compound & space group & system & method & remark & result \\
\hline
a-Ta2O5 with 4.7 surface OH sites per nm² & - & band of the bend of OH bonded to two Ta (the lower in wavenumber of 2 such; one mode per cell), simulation cell of 1.3 nm² & GGA-PBEsol & not checked against measurements; one small patch, and a learned potential made the glass & absolute IR intensity A per cell (E-field perpendicular to the surface) 34 km/mol \\
low-density amorphous structure of InGaZnO4 at 5.24 grams per cubic centimetre & - & H atom (neighbours Zn at 1.76 Å (which has 4 O); nearest O at 2.49 and 2.56 Å) with the most spin in its sphere at interstitial H (charge 0; as H on metal; nearest metals Zn at 1.8 Å, In at 2.7 Å, In at 3.0 Å, Zn at 3.4 Å and Zn at 3.5 Å) & LAK on r2SCAN geometries & a learned potential made the glass; this form is never the stable one in HSE06 & atomic s spin population ρ_s in the PAW sphere 0.281 electrons \\
gas-phase ion-pair formation e⁻ + BMe(OEt) → B(OEt)⁺ + CH3⁻ + e⁻ & - & - & CCSD(T)//ωB97X-D3(BJ) & not checked against measurements & thermochemical reaction threshold ΔE(0 K) 11.06 eV \\
pristine (-111) facet of m-HfO2 & - & Si atom (in C4H12NSi; bonded to N and 2 C, and to O of the surface) of reacted SiMe2(NMe2)2 (split into C4H12NSi (on Hf and O) and C2H6N (on Hf)), adsorption density 0.76 nm⁻² & r2SCAN ΔSCF on r2SCAN+rVV10 geometries & its lab check passed, but had no case like this; other products may be lower & Si 2p3/2 XPS binding energy referred to the vacuum level of the surface before adsorption and calibrated to a single measured peak 106.78 eV \\
CaNiGe2 & Cmcm & r2SCAN structure, axes c < a < b & r2SCAN + Boltzmann transport with a constant mean free path & this method missed its lab check & apparent carrier concentration from the magnitude of the mean Hall coefficient at 295 K 4.93 ×10²² cm⁻³; 295 K Hall mobility per nm of MFP 0.935 cm²/(V s) \\
indium-doped wurtzite Al0.83Sc0.17N (12.5% of cation sites) & - & zero external stress, single Al34Sc8In6N48 SQS cell, concerted ferroelectric switching via layered hexagonal geometry & r²SCAN & not checked against measurements & polarization reversal barrier 204.6 meV per formula unit; energy of the switched state referenced to the as-built state, dopants staying on the same sites 3.1 meV per formula unit; P_s = ΔP/2 along the c axis 121.3 μC cm⁻² \\
W(110) bearing 3.5 terrace F per nm² & - & etch step *WO2 + *F → WO2F(g) (the W is an adatom, and takes F from the terrace), cell area 1.13 nm² & RPBE//r2SCAN+rVV10 & not checked against measurements; a higher saddle may lie on the way & barrier height 0.99 eV; reverse activation barrier relative to the adsorbed products 1.26 eV \\
cobalt at the coincidence-lattice interface between the (0001) face of Ru and the (001) face of TiN & - & solute coverage 1 atom per 1.01 nm², 16:11 coincidence cell, 4.3° rotation, TiN strained 3.1% and -0.2% & RPBE & the same calculation in r2SCAN missed its lab check; an idealized interface, with no sites tried inside the TiN & solute-induced change in the work of separation per solute atom in the Rice-Wang model, solute on the TiN side after fracture (negative = embrittling) 3.05 eV \\
bare Ru(0001) & - & reaction Ru(EtCp)(dmpd) → C14H19Ru* + H* (by C-H scission; Ru(EtCp)(dmpd) = (2,4-dimethylpentadienyl)(ethylcyclopentadienyl)ruthenium) at a full inhibitor layer of butanal (bound by butanal → C4H7O* + ½ H2; 3.8 per nm²), 1.57 nm² cell, gas at 10 Pa & transition-state theory on r2SCAN+rVV10 & not checked against measurements; assumes that the H is carried off; with estimated vibrations & log₁₀ of the net reaction rate per surface site (s⁻¹) at 150 °C, side reactions ignored -6.8; log₁₀ of the net reaction rate per surface site (s⁻¹) at 250 °C, side reactions ignored -5.7; log₁₀ of the net reaction rate per surface site (s⁻¹) at 350 °C, side reactions ignored -4.9 \\
In(OH)2(H2O)-PH2 + HO2⁻ reaction in aqueous solution (In–P bond oxidation, InP cluster model) & - & extra explicit H2O: 3, etchant: 1 mol/L, reaction type: multistep oxidation & PBE0-D3(BJ)/SMD//B3LYP-D4 & this method missed its lab check; B3LYP-D4 and ωB97M-V disagree, so the saddle may be misplaced; the metal has fewer neighbors than in many solids, so may react far more easily than its film; the metal may hold too few waters; ωB97M-V's barriers on metals are below measured ones & effective activation Gibbs energy at 25 °C (maximum rise above the lowest preceding minimum, reactants included) 94.3 kJ/mol; log10(k_Eyring/s⁻¹) per bond at 25 °C with 1 mol/L etchant -3.7 \\
SiCl2 adsorbed on Rh(111) & - & - & detailed balance with unit sticking on r2SCAN+rVV10//rev-vdW-DF2 & the same calculation in rev-vdW-DF2 missed its lab check on binding energies; the slab's lower magnetic state isn't used & log10 of the desorption rate constant in s⁻¹ at 200 °C -24.8; log10 of the desorption rate constant in s⁻¹ at 300 °C -17.6; log10 of the desorption rate constant in s⁻¹ at 400 °C -12.5 \\
amorphous In-Ga-Zn oxide (In:Ga:Zn = 2:1:3) & - & Zn atom (neighbours O at 1.89, 1.95 and 1.99 Å; nearest metal In at 2.80 Å; 1.53 Å from the defect) at an O vacancy (charge +1; the missing O was bonded to 1 In and 2 Zn; nearest metals Zn at 1.5 Å, In at 2.0 Å, Zn at 2.6 Å, Zn at 3.3 Å and Zn at 3.4 Å) & HSE06 on r2SCAN geometries & not checked against measurements; a learned potential made the glass; it may ionize in a larger cell; the isotropic part lacks core polarization; this form is never the stable one in HSE06 & isotropic value of the ⁶⁷Zn hyperfine A tensor 70.6 MHz; ⁶⁷Zn HFC tensor principal value of least magnitude 62.4 MHz; ⁶⁷Zn hyperfine tensor eigenvalue of second-largest magnitude 66.6 MHz; largest-magnitude principal component of the zinc-67 hyperfine interaction 82.8 MHz \\
amorphous In-Ga-Zn oxide (In:Ga:Zn = 2:3:1) & - & O vacancy holding one H (charge 0; as H on metal; the missing O was bonded to 1 In and 2 Ga; nearest metals Ga at 1.8 Å, Ga at 1.9 Å, In at 2.2 Å, Ga at 3.5 Å and Ga at 3.8 Å) & HSE06 on r2SCAN geometries & not checked against measurements; a learned potential made the glass; this form is never the stable one in HSE06 & rms width of the whole ESR spectrum from In, Ga and H hyperfine coupling 65.4 mT; root-mean-square width of the entire electron spin resonance spectrum arising from indium, gallium and hydrogen hyperfine interactions (neglecting the nucleus that broadens it most) 28.2 mT; normalized participation ratio of the spin density (~170-atom cell) 0.043 \\
otherwise clean Si(111)-2×2 with adatoms & - & reaction CH3* + H* → CH4(g) (recombinative desorption) at an adatom and the nearest rest atom (Si-CH3 and Ge-H), 1.54 nm² cell & transition-state theory on r2SCAN+rVV10 & this method missed its lab check on barriers & log k (base 10, s⁻¹), 400 °C -5.4; log k (base 10, s⁻¹), 600 °C -0.5; log k (base 10, s⁻¹), 800 °C 2.6; log k (base 10, s⁻¹), 1000 °C 4.7 \\
In-Ga-Zn oxide (amorphous, 3:1:2 metal atomic ratio) & - & In atom (neighbours O at 2.04, 2.13, 2.16, 2.26, 2.33 and 2.37 Å; nearest metal Zn at 3.03 Å; 3.87 Å from the defect) at interstitial H (charge 0; as H on metal; nearest metals Zn at 1.7 Å, Zn at 1.8 Å, Zn at 3.0 Å, In at 3.6 Å and In at 3.7 Å) & HSE06 on r2SCAN geometries & a learned potential made the glass; the structure isn't a minimum in HSE06; this method's Ga and In couplings were 30 to 70% too small in two measured radicals; the isotropic part lacks core polarization; this form is never the stable one in HSE06 & isotropic hyperfine interaction with the indium-115 nucleus -60.7 MHz; ¹¹⁵In hyperfine interaction along the principal axis of weakest coupling -60.1 MHz; second-strongest principal hyperfine coupling to the indium-115 nucleus -60.7 MHz; largest-magnitude principal value of the ¹¹⁵In hyperfine tensor -61.4 MHz \\
cassiterite (tin(IV) oxide) & - & Sn vacancy, charge -3, spin 1/2, about C1 symmetry, nucleus: Sn with 6 O at 1.93 to 2.12 Å, 2.1 Å from the atom with the most spin & HSE & the isotropic part lacks core polarization & principal ¹¹⁹Sn hyperfine coupling constant of smallest magnitude 148 MHz; A(¹¹⁹Sn) principal value (middle in magnitude) 149 MHz; largest-magnitude principal value of the ¹¹⁹Sn hyperfine tensor 167 MHz \\
reaction CH2N* → HCN* + H* on Si-terminated ZrSi2(021) (axes c < a < b) & - & - & rev-vdW-DF2 & - & TS C···H distance (bond cleavage) 1.67 Å; TS imaginary mode frequency with a frozen slab (absolute value) 998 cm-1; net Bader charge on the adsorbate in the activated complex -2.26 e; ZPE correction to the forward barrier -0.15 eV \\
cubic indium monophosphide & F-43m, No. 216 & O replacing P, charge 0, spin 1/2, about Td symmetry, nucleus: P with 4 In at 2.56 Å, 7.23 Å from the atom with the most spin, mean of 12 alike, the lower in isotropic coupling's size of 2 such & HSE & - & spin-up minus spin-down electron count in the atom's Voronoi cell 0.001 electrons \\
decomposition BBB* → B2* + B* over Al-terminated γ-TiAl(110) & - & - & rev-vdW-DF2 & this method missed its lab check; the saddle has no imaginary mode on a rigid slab; the surface itself rearranges & activation energy from the adsorbed reactant 1.27 eV \\
CNH2 adsorbed on Mo(110) & - & - & rev-vdW-DF2 & - & net QTAIM charge on the adsorbate -0.80 e; work function change upon adsorption at one adsorbate per 1.12 nm² -0.54 eV; highest harmonic vibrational frequency of the adsorbate 3421 cm-1 \\
polar orthorhombic Hf0.5Zr0.5O2 (space group Pca2_1) with 6.25% of the cations replaced by La and 6.25% by P & - & 0 GPa, Hf14Zr14La2P2O64 quasirandom supercell, single configuration, single domain, 1-axis on the long axis, 3-axis on the polarization vector as defined from cubic fluorite & GGA-PBEsol & not checked against measurements; the polar phase is strongly distorted; a more distorted form of the stress-free polar phase is lower; functionals disagree widely & piezoelectric coefficient e33 -1.51 C/m² \\
diamond-cubic Ge & Fd-3m & C on Ge's site next to interstitial F, at the measured lattice, charge -1, atom: C with 4 Ge at 2.08 to 2.13 Å and 1 F at 2.67 Å, part of the defect & HSE06 ΔSCF on r2SCAN geometries & such values missed their lab check; one k-point can split like atoms by about 0.3 eV & C 1s XPS chemical shift vs. C on the Ge site (q = 0) -0.42 eV \\
R-type 2L-BN in a sliding-induced stacking transition from Ab Bc to Ab Ca & - & layers pressed together at 2 GPa, registry given from bottom to top, anions as capital letters & LDA & the same calculation in r2SCAN+rVV10 missed its lab check & width of a shear domain wall in the Frenkel–Kontorova model 5.11 nm \\
2×1-reconstructed Si(100) with both atoms of each dimer terminated by one H apiece & - & MoO2Cl2 adsorbed on a full inhibitor layer of butylphosphonic acid (bound by BuPO3H2 + H* → PC4H10O3* + H2; 5.1 per nm²), supercell area of 1.18 nm² & transition-state theory on HSE06-D3(BJ)//r2SCAN+rVV10 & not checked against measurements; with estimated vibrations & log10 of the rate coefficient for molecular desorption in s⁻¹ at 250 °C 13.0 \\
added Li atom in a-SiN:H (H content 20 at.%) & - & +1 charge state, average over supercells & DD-PBE0 on r2SCAN geometries & not checked against measurements; the glass is a bond-switching model & migration barrier over 10 Å from the lowest-energy site 1.15 eV \\
solid In(hfac)(Me)2 & - & molecular crystal, SG I41/a, 8 f.u./primitive cell, disordered structure treated as ordered & rev-vdW-DF2 & the volume may be wrong, to judge by measurements & mean r(In–O) 2.333 Å; mean r(In–C) 2.137 Å; closest approach of fluorine atoms in different molecules 2.72 Å; minimum intermolecular F–H distance 2.49 Å; minimum intermolecular F–C distance 3.20 Å; minimum intermolecular In–O distance 2.77 Å \\
gaseous TiEtCl3 & - & name: trichloro(ethyl)titanium & ωB97M-V without VV10//ωB97X-D3(BJ) & - & permanent electric dipole moment 2.11 D \\
ZB gallium monoarsenide & - & O replacing As complexed with a Ga vacancy, charge -1, spin 1/2, about Cs symmetry, nucleus: As with 4 Ga at 2.45 to 2.50 Å, 4.17 Å from the atom with the most spin, mean of 2 alike & HSE & the isotropic part lacks core polarization; in a test radical the isotropic part was over 25% off the all-electron value & ⁷⁵As isotropic hfcc 19.8 MHz; ⁷⁵As anisotropic hyperfine constant b (A∥ = a + 2b) 15.6 MHz \\
gaseous RuO(tmm)(CO)2 & - & tmm: trimethylenemethane & ωB97M-V//ωB97X-D3(BJ) & the singlet is spin-contaminated, so the true gap may be twice this; a species has a lower, rearranged form & E(singlet) − E(triplet) 36.6 kJ/mol \\
gas-phase ion-pair formation e⁻ + Ir(hfac)(C2H4)2 → Ir(C2H4)2⁺ + hfac⁻ + e⁻ & - & hfac: hexafluoroacetylacetonato & B2GP-PLYP-D3(BJ)//ωB97X-D3(BJ) & not checked against measurements; a ground state's spin is unsure & thermochemical reaction threshold ΔE(0 K) 7.65 eV \\
amorphous SiO2 with an areal OH density of 4.1 groups/nm² & - & reaction O-SiH(NMe2)2* + H2O → O-SiH(NMe2)(OH)* + HNMe2 (co-reactant's ligand exchange; following O-H* + SiH(NMe2)3 → O-SiH(NMe2)2* + HNMe2; the grafted Si is bonded to one O of the surface), surface supercell of 1.45 nm² & transition-state theory on r2SCAN+rVV10 & this method missed its lab check on barriers; a higher saddle may lie on the way; one patch of a glass that a learned potential made & log10 of the surface reaction rate constant in s⁻¹, starting from the adsorbed state, at 300 °C 10.0; log10 of the surface reaction rate constant in s⁻¹, starting from the adsorbed state, at 400 °C 10.5 \\
aqueous-phase deprotonation step [Fe(OH)2(H2O)3] → [Fe(OH)3(H2O)]⁻ + H2O + H⁺ & - & - & ωB97M-V/C-PCM//B3LYP-D4 with no outer waters and a literature proton hydration energy & the same calculation in ωB97M-V/SMD missed its lab check & acid dissociation constant (pKa) at 25 °C 14.0 \\